Calculated properties

* CCPS [P21/c]: r²SCAN+rVV10 G 22.7 GPa, Young's modulus of elasticity 56.8 GPa, ν 0.25, crystal density 3.12 g/cc, bulk modulus −V(∂P/∂V) 29.7 GPa, A^U 4.6
* CaCu2GeS4 [I-42m]: r2SCAN G 16.6 GPa, Young's modulus of elasticity 45.8 GPa, ν 0.38, crystal density 3.74 g/cc, bulk modulus −V(∂P/∂V) 57.3 GPa, A^U 1.7
* Ta2GeC [R3m]: r2SCAN G 115 GPa, Young's modulus of elasticity 296 GPa, ν 0.28, crystal density 13.2 g/cc, bulk modulus −V(∂P/∂V) 228 GPa, A^U 0.86
* CdC7H2O6·3H2O [P1]: r2SCAN G 13.7 GPa, Young's modulus of elasticity 35.7 GPa, ν 0.30, crystal density 2.42 g/cc, bulk modulus −V(∂P/∂V) 20.0 GPa, A^U 4.8
* ScGeTe [P4/nmm]: r2SCAN G 41.7 GPa, Young's modulus of elasticity 103 GPa, ν 0.24, crystal density 6.09 g/cc, bulk modulus −V(∂P/∂V) 63.4 GPa, A^U 0.72
* CaPd3F9 [Cc]: r2SCAN G 15.5 GPa, Young's modulus of elasticity 41.4 GPa, ν 0.33, crystal density 4.73 g/cc, bulk modulus −V(∂P/∂V) 39.9 GPa, A^U 1.5
* Zr2PdZn6 [P-3m1]: r2SCAN G 37.4 GPa, Young's modulus of elasticity 101 GPa, ν 0.36, crystal density 7.85 g/cc, bulk modulus −V(∂P/∂V) 118 GPa, A^U 1.9
* CuMnIrO6 [C2/c]: r²SCAN+U G 69.1 GPa, Young's modulus of elasticity 179 GPa, ν 0.29, crystal density 7.41 g/cc, bulk modulus −V(∂P/∂V) 136 GPa, A^U 1.2
* Mg5Rh4Pt [P4/mmm]: r2SCAN G 65.4 GPa, Young's modulus of elasticity 168 GPa, ν 0.28, crystal density 8.14 g/cc, bulk modulus −V(∂P/∂V) 130 GPa, A^U 0.37
* orthorhombic Y2W3O12 [Pbcn]: r2SCAN G 17.1 GPa, Young's modulus of elasticity 44.0 GPa, ν 0.29, crystal density 4.27 g/cc, bulk modulus −V(∂P/∂V) 30.9 GPa, A^U 1.1 [observed: density = 4.4 g/cm³]
* Cr2NiPt6 [Fmmm]: r2SCAN G 102 GPa, Young's modulus of elasticity 267 GPa, ν 0.31, crystal density 17.2 g/cc, bulk modulus −V(∂P/∂V) 229 GPa, A^U 0.37
* Sc2BiAs [R-3m]: r2SCAN G 44.5 GPa, Young's modulus of elasticity 112 GPa, ν 0.26, crystal density 6.57 g/cc, bulk modulus −V(∂P/∂V) 76.6 GPa, A^U 0.63
* Ba2Cu2HfS5 [C2/m]: r2SCAN G 33.6 GPa, Young's modulus of elasticity 84.9 GPa, ν 0.26, crystal density 5.53 g/cc, bulk modulus −V(∂P/∂V) 59.6 GPa, A^U 0.48
* LaPt3S4 [Pm-3n]: r2SCAN G 40.6 GPa, Young's modulus of elasticity 110 GPa, ν 0.35, crystal density 9.27 g/cc, bulk modulus −V(∂P/∂V) 126 GPa, A^U 0.01
* AgBiSbS4 [Imma]: r²SCAN+rVV10 G 14.5 GPa, Young's modulus of elasticity 40.5 GPa, ν 0.39, crystal density 5.46 g/cc, bulk modulus −V(∂P/∂V) 62.8 GPa, A^U 0.70
* ZrIr5Al4 [P4/mmm]: r2SCAN G 126 GPa, Young's modulus of elasticity 321 GPa, ν 0.28, crystal density 13.5 g/cc, bulk modulus −V(∂P/∂V) 243 GPa, A^U 0.03
* Y4TeS2 [R-3m]: r²SCAN+rVV10 G 41.1 GPa, Young's modulus of elasticity 104 GPa, ν 0.27, crystal density 5.11 g/cc, bulk modulus −V(∂P/∂V) 73.5 GPa, A^U 1.0
* HoPtSn [P-62m]: r2SCAN G 60.8 GPa, Young's modulus of elasticity 157 GPa, ν 0.29, crystal density 12.4 g/cc, bulk modulus −V(∂P/∂V) 123 GPa, A^U 0.16
* SrMnN2 [P21/c]: r2SCAN G 27.6 GPa, Young's modulus of elasticity 75.2 GPa, ν 0.36, crystal density 4.91 g/cc, bulk modulus −V(∂P/∂V) 89.6 GPa, A^U 1.7
* C2H8NCl [P21/m]: r²SCAN+rVV10 G 8.1 GPa, Young's modulus of elasticity 20.6 GPa, ν 0.28, crystal density 1.32 g/cc, bulk modulus −V(∂P/∂V) 14.8 GPa, A^U 0.49
* ErCoC [P42/mmc]: r2SCAN G 69.9 GPa, Young's modulus of elasticity 180 GPa, ν 0.29, crystal density 8.94 g/cc, bulk modulus −V(∂P/∂V) 140 GPa, A^U 1.4
* HfNi6Sn [P4/mmm]: r2SCAN G 94.1 GPa, Young's modulus of elasticity 243 GPa, ν 0.29, crystal density 10.7 g/cc, bulk modulus −V(∂P/∂V) 192 GPa, A^U 0.39
* Zr2NiPd3Al2 [P3m1]: r2SCAN G 52.6 GPa, Young's modulus of elasticity 142 GPa, ν 0.35, crystal density 7.75 g/cc, bulk modulus −V(∂P/∂V) 158 GPa, A^U 0.15
* Eu4OCl6 [P63mc]: r²SCAN+rVV10 G 16.5 GPa, Young's modulus of elasticity 43.9 GPa, ν 0.33, crystal density 5.20 g/cc, bulk modulus −V(∂P/∂V) 43.3 GPa, A^U 0.06
* BiZrO4 [Cmmm]: r2SCAN G 72.2 GPa, Young's modulus of elasticity 189 GPa, ν 0.31, crystal density 7.16 g/cc, bulk modulus −V(∂P/∂V) 161 GPa, A^U 2.3
* LiDyO2 [P21/c]: r2SCAN G 50.7 GPa, Young's modulus of elasticity 133 GPa, ν 0.31, crystal density 6.46 g/cc, bulk modulus −V(∂P/∂V) 110 GPa, A^U 0.55
* cobalt distannide [Fm-3m]: r2SCAN G 43.5 GPa, Young's modulus of elasticity 115 GPa, ν 0.32, crystal density 8.50 g/cc, bulk modulus −V(∂P/∂V) 104 GPa, A^U 0.20
* Zr2MoPd [P4/mmm]: r2SCAN G 45.8 GPa, Young's modulus of elasticity 125 GPa, ν 0.36, crystal density 8.62 g/cc, bulk modulus −V(∂P/∂V) 151 GPa, A^U 0.53
* CdAlAsSe [R3m]: r²SCAN+rVV10 G 27.8 GPa, Young's modulus of elasticity 72.9 GPa, ν 0.31, crystal density 4.85 g/cc, bulk modulus −V(∂P/∂V) 64.7 GPa, A^U 0.76
* Eu2FeH6 [Fm-3m]: r2SCAN G 36.2 GPa, Young's modulus of elasticity 90.3 GPa, ν 0.25, crystal density 6.34 g/cc, bulk modulus −V(∂P/∂V) 59.8 GPa, A^U 0.14
* C9H7ClF3NO4S [P-1]: r²SCAN+rVV10 G 5.1 GPa, Young's modulus of elasticity 13.5 GPa, ν 0.32, crystal density 1.88 g/cc, bulk modulus −V(∂P/∂V) 11.8 GPa, A^U 5.1
* Ti6ON2 [P-31m]: r2SCAN G 103 GPa, Young's modulus of elasticity 263 GPa, ν 0.27, crystal density 4.99 g/cc, bulk modulus −V(∂P/∂V) 193 GPa, A^U 2.5